First-principles data

BiSb3TeS5 (#6) | MS0 (remark: doubtful: it includes the strain energy of another functional's geometry) | energy of mixing from BiSb3S6 and BiSb3Te6 in the P21/m structure 27.62 meV/atom